First-principles data

[rev-vdW-DF2] Lu₂Ge₂O₅ [P3̄m1, no. 164], constrained to the Sc₂Ge₂O₅ lattice: power reflection coefficient at 589 nm = 24.32 %, n(589 nm) = 2.899, extinction coefficient κ (λ = 589 nm) = 0.344, n(193 nm) = 1.999, extinction coefficient κ (λ = 193 nm) = 1.465
[DFT-PBEsol] Rh₃Ni₃Ru₂Al₈ [P4mm, no. 99]: density of states within about 0.4 eV of the Fermi energy = 0.309 states/eV per atom, arithmetic mean of the Voigt and Reuss shear moduli = 106.9 GPa, aggregate Young's modulus Y (VRH) = 272.1 GPa, E − E(P4/mmm order, 50% unlike pairs) = -7.425 meV/atom, Hill-averaged Poisson ratio = 0.273, longitudinal sound velocity v_l (polycrystalline) = 6.789 km/s